Formula  Symmetry  Case  Method  Remark  Result
an O vacancy near the interface of amorphous ZrO2 on amorphous SiO2  -  5.4 Å into the amorphous SiO2 from interface 1, total charge 0, reaction: Si-Si + H2 → Si-H + H-Si  HSE06  one path at one site in one model; may include a change elsewhere in the stack; not checked against measurements  E_IS − E(site⁰) − E(H₂, gas) 0.52 eV; E_TS relative to neutral site + H₂(g) 2.95 eV; final-state energy, E_FS, with the bare neutral site and H₂ in the gas phase as the energy zero 0.54 eV
non-crystalline SiO₂ with 4.1 surface OH per nm²  -  reaction O-SiH(NMe2)2* → O-SiH2(NMe2)* + MeN=CH2 (β-hydride elimination; following O-H* + SiH(NMe2)3 → O-SiH(NMe2)2* + HNMe2; the grafted Si is bonded to one O of the surface), 1.45 nm² cell  r2SCAN+rVV10  not checked against measurements; one patch of a glass that a learned potential made  E_act 3.07 eV; reverse activation energy from the adsorbed products 1.49 eV
the reaction CH3N* → CH3* + N* on Al/Ir-terminated IrAl(110)  -  -  RPBE//rev-vdW-DF2  -  activation barrier relative to the adsorbed reactant 1.99 eV
gas-phase reaction cyclo[C(CH(CH3)2)CH2CH2CH(CH3)CH2CH] → cyclo[C(C(CH2)(CH3))CH2CH2CH(CH3)CH2CH] + H2  -  -  ωB97M(2)//PBE0-D3(BJ)  not checked against measurements  enthalpy of reaction at 298 K 113.4 kJ mol⁻¹
an isolated pair of neutral Ag and Hf atoms  -  lowest electronic state found, relative to the separate atoms  scalar-relativistic PBE0  not checked against measurements; lacks spin-orbit coupling, which matters here  interaction energy ΔE_int at 1.8 Å 6.327 eV; interaction energy ΔE_int at 2 Å 2.039 eV; interaction energy ΔE_int at 2.2 Å 0.048 eV; interaction energy ΔE_int at 2.4 Å -0.859 eV
O_Ru defect 4.2 Å beneath the Al/Ru-terminated (110) surface of RuAl  -  O relaxes off the site  r2SCAN+rVV10 on rescaled rev-vdW-DF2 geometries  the same calculation in rev-vdW-DF2 missed its lab check on pure metals; the slab may have a lower magnetic state  ΔE for host + H₂O(g) → host with O replacing one Ru + H₂(g) + Ru(s) 2.64 eV
gaseous trichlorooxovanadium (VOCl3)  -  O atom (bonded to V), isolated molecule  r2SCAN on r2SCAN+rVV10 geometries  -  ground-state q_Bader(O) -0.65 e; q_Bader(O) with the core hole (hole charge included) -0.41 e
AlN(10-10) passivated with NH₂ on Al and H on N, one on each top-layer atom  -  reaction N-H* + N-AlCl2* → (N)2AlCl* + HCl (later ligand exchange; following N-H* + AlCl3 → N-AlCl2* + HCl; the grafted Al is bonded to one N and two NH2 of the surface), 0.93 nm² cell  ωB97M-V//r2SCAN+rVV10  not checked against measurements  ΔE_rxn (separated products, best site found) 2.67 eV
orthorhombic antipolar Hf₀.₅Zr₀.₅O₂ (space group No. 61, Pbca) containing magnesium on 6.25% of its cation sites and charge-balancing oxygen vacancies on 3.12% of its O sites  -  stress-free, one quasi-random Hf15Zr15Mg2O62 cell  r2SCAN+rVV10  -  effective CN of Mg 5.6; average bond length of Mg 2.114 Å; effective CN of Hf 6.7; average bond length of Hf 2.126 Å; effective CN of Zr 6.6; average bond length of Zr 2.142 Å
one chromium atom on free-standing monolayer 1H-WS₂ with a vacancy of one tungsten and all its six sulfur neighbours  -  -  HSE06+rVV10 on r2SCAN+rVV10 geometries  the same calculation in r2SCAN+rVV10 missed its lab check; the empty opening is metastable  E_b at the lowest-energy site, relative to the free atom (positive = bound) 5.26 eV; energy of the most strongly bound site measured from the adatom state on the pristine sheet -4.43 eV
non-crystalline HfO₂ with 6.7 surface OH groups per square nanometer  -  reaction O-H* + HfCpCl3 → O-HfCl3* + CpH (HfCpCl3 = trichloro(cyclopentadienyl)hafnium) at a full inhibitor layer of (dimethylamino)trimethylsilane (bound by SiMe3(NMe2) + H* → SiC3H9* + C2H7N; 2.5 per nm²), 1.19 nm² cell, gas at 10 Pa  transition-state theory on rev-vdW-DF2//r2SCAN+rVV10  not checked against measurements; one patch of a glass that a learned potential made; with estimated vibrations  log10(k/s⁻¹) from the adsorbed state at 250 °C -4.3
CH₂CHCH on δ-Ni₂Si(100), Ni-terminated, in the b < a < c axis setting  -  -  RPBE//rev-vdW-DF2  the same calculation in rev-vdW-DF2 missed its lab check  formation energy referenced to gas-phase CH₄ and H₂ 3.85 eV
diamond cubic Si  -  Oᵢ–Hᵢ center, in its lowest form at each charge  r2SCAN  -  lowest principal value of the defect elastic dipole, q = -1, Fermi energy at the valence-band maximum (expansion positive) 4.0 eV; second-largest principal value of the elastic dipole tensor P_ij at q = -1 with the Fermi level at the valence band edge (positive sign for expansion) 4.0 eV; elastic dipole tensor, max. principal value (q = -1, E_F at VBM, > 0 for expansion) 13.3 eV
gaseous Hf(OSi(NH2)3)(CH3O)3  -  -  ωB97X-D3(BJ)  -  permanent dipole moment 1.39 D
amorphous ternary oxide containing indium and gallium in a mole ratio of 2 to 1  -  In atom (bonded to 7 O; 2.70 Å from the defect) at interstitial H (charge +1; as a hydroxyl; nearest metals In at 2.4 Å, In at 2.6 Å, In at 2.7 Å, In at 2.7 Å and Ga at 2.9 Å)  r2SCAN  not checked against measurements; a learned potential made the glass; without the cell's charged background, about 0.2 eV higher per unit of positive charge; with the core hole its sign may differ  initial-state ΔBE(In 1s) vs. the In mean in the defect-free film -0.18 eV; In 1s binding energy shift without final-state effects, relative to the same atom in the absence of the defect 0.14 eV
amorphous 2:2:1 indium-gallium-zinc oxide  -  O atom (bonded to 3 Ga; 3.83 Å from the defect) at interstitial H (charge -1; as a hydroxyl; nearest metals Zn at 2.3 Å, Ga at 2.4 Å, Ga at 2.4 Å, In at 2.8 Å and In at 2.9 Å)  HSE06 on r2SCAN geometries  such values missed their lab check; a learned potential made the glass; it may ionize in a larger cell; metals trap two of the electrons, and in HSE06 such forms are almost never as stable as charge +1  ¹⁷O quadrupole coupling constant (C_Q) 4.95 MHz
InGaZnO₄ in the amorphous state  -  O atom (bonded to 1 Ga and 2 Zn; 3.38 Å from the defect) at an O vacancy (charge 0; the missing O was bonded to 2 In, 1 Ga and 1 Zn; nearest metals In at 1.9 Å, Zn at 2.0 Å, Ga at 2.0 Å, In at 2.1 Å and Zn at 3.3 Å)  r2SCAN  such values missed their lab check; a learned potential made the glass  ¹⁷O quadrupole coupling constant (C_Q) 4.77 MHz; quadrupolar asymmetry parameter η_Q 0.29
amorphous In-Ga-Zn oxide (In:Ga:Zn = 1:1:4)  -  Zn atom (with a share of the trapped electrons; neighbours O at 1.97, 2.02 and 2.14 Å; nearest metal Zn at 2.55 Å; 1.67 Å from the defect) at an O vacancy (charge 0; the missing O was bonded to 4 Zn; nearest metals Zn at 1.7 Å, Zn at 1.9 Å, Zn at 1.9 Å, Zn at 3.0 Å and In at 3.4 Å)  LAK on r2SCAN geometries  such values missed their lab check; a learned potential made the glass  electric quadrupole interaction constant C_Q(⁶⁷Zn) 23.5 MHz; quadrupolar asymmetry parameter η_Q 0.49
reaction SnH₃(NCO)(g) + e⁻ → SnH₃⁻(g) + NCO(g)  -  -  r2SCAN-D4//ωB97X-D3(BJ)  not checked against measurements  thermochemical threshold E_th(0 K) 1.88 eV
gaseous SnCl2(OtBu)  -  name: (tert-butoxo)dichlorotin  binary-encounter-Bethe (BEB) theory on Hartree-Fock orbitals with an ωB97M-V threshold  not checked against measurements  peak value of the total electron ionisation cross-section Q_ion 20.8 Å²; electron energy at the peak of the ionisation cross section 74 eV
isolated neutral Na–Hg atom pair  -  lowest electronic state found, relative to the separate atoms  scalar-relativistic MP2  not checked against measurements  interaction energy ΔE_int at 0.5 Å 1336.6 eV; interaction energy ΔE_int at 0.6 Å 747.0 eV; interaction energy ΔE_int at 0.7 Å 442.6 eV; interaction energy ΔE_int at 0.9 Å 176.5 eV; interaction energy ΔE_int at 1 Å 115.7 eV; interaction energy ΔE_int at 1.1 Å 76.51 eV
the aqueous cleavage of the Si-H bond of SiH(SiH3)2-H (a cluster model of silicon) by water  -  4 further explicit waters, in pure water, associative path  LC-ωPBE-D3(BJ)/SMD//B3LYP-D4  this method missed its lab check  activation free energy at 25 °C (largest rise from the reactants or any earlier minimum) 121.9 kJ mol⁻¹; log₁₀(k_TST/s⁻¹) per bond (pure H₂O, 25 °C) -8.6
reaction Ru(C2H5)Cp(CO)2* → Ru(CH3CH)Cp(CO)2* + H* on Ru(10-11)  -  -  rev-vdW-DF2  this method missed its lab check  activation barrier relative to the adsorbed reactant 0.40 eV; apparent activation energy relative to the gas-phase reactant -2.96 eV
reaction RhCl3* + Si* → RhCl2* + SiCl* on Si-terminated MnP-type RhSi(011) (axes b < a < c)  -  -  harmonic transition-state theory on optB88-vdW//rev-vdW-DF2  the same calculation in rev-vdW-DF2 missed its lab check on barriers; the saddle has no imaginary mode on a rigid slab; the barrier may be too low, as DFT didn't follow the whole path  log10 of the forward reaction rate per site in s⁻¹ at unit coverages and 200 °C 10.2; log10 of the forward reaction rate per site in s⁻¹ at unit coverages and 300 °C 10.6; log10 of the forward reaction rate per site in s⁻¹ at unit coverages and 400 °C 10.9; 300 °C reverse rate constant per site at unit coverages, log10(k/s⁻¹) 6.4
Sr-Ti co-doped wurtzite AlN with 12.5% Sr and 12.5% Ti on the cation sites  -  stress-free, one quasi-random Al36Sr6Ti6N48 cell  r2SCAN  -  low-frequency dielectric constant for E ⊥ c, clamped cell 10.31; ε_zz (static, z ∥ c) at constant strain 11.96
gaseous Si(NMe2)3(OiPr)⁺  -  doublet, cation of: tris(dimethylamino)(isopropoxy)silane  ωB97X-D3(BJ)  -  highest net Hirshfeld spin carried by any one N(CH3)2 ligand 0.61; net spin on the OCH(CH₃)₂ ligand by Hirshfeld partitioning 0.00
gaseous N,N'-dimethyl-2,4-pentanediimine (enamine) (Hnacnac)  -  C atom (bonded to 3 H and C; C-C 1.51 Å), isolated molecule  RPBE ΔSCF on r2SCAN+rVV10 geometries  -  C 1s photoelectron peak position on a vacuum-referenced binding-energy scale calibrated with one experimental line 290.17 eV; C 1s core-level shift with respect to C bound to 4 H atoms in gaseous CH₄ -0.67 eV
β-Si₃N₄(0001) functionalized with NH₂ at 6.0/nm² and NH at 6.0/nm²  -  band of the bend of NH bonded to two Si (the highest in wavenumber of 3 such; one mode per cell) at the reacting site after the step Mo(CO)6 → Mo(CO)5* + CO, 1.5 nm² cell  r2SCAN+rVV10  not checked against measurements; the product may have lower forms  infrared intensity per cell for polarization perpendicular to the surface 9.6 km/mol
free-standing ZrO₂ slab (parent phase: polar orthorhombic Pca21, orientation: (101), cation layers: 8)  -  polar axis c, in-plane lattice relaxed, with areas as cut, with 1 × (OH⁻ added on the positive face and H⁺ added on the negative face) per 37 Å² cell  r2SCAN+rVV10  the same calculation in HSE06 missed its lab check; sensitive to the arrangement of H; the k-mesh can miss a band edge  bulk-referenced ionization potential of the positively polarized surface 6.19 eV; bulk-referenced ionization potential of the negatively polarized surface 6.28 eV
YTe2  P4/nmm  r2SCAN structure  HSE06  without dispersion, so weakly bound layers or chains may lie too far apart  mean Fermi velocity v_F 15.2 ×10⁵ m/s
a single Mo adatom on Ir(111)  -  -  r2SCAN+rVV10  -  d(ad–Ir), shortest, most stable site 2.35 Å; perpendicular height over the clean surface's highest atom, in the most favorable site 1.74 Å; Bader charge at the lowest-energy site 0.83 e; magnitude of the adatom's Hirshfeld magnetic moment (spin only) at the lowest-energy site 0.00 Bohr magnetons; ΔE_hcp-fcc -0.222 eV
NH_ads → H_ads + N_ads on the (110) surface of molybdenum  -  -  optB88-vdW//rev-vdW-DF2  the same calculation in rev-vdW-DF2 missed its lab check  activation barrier relative to the adsorbed reactant 1.22 eV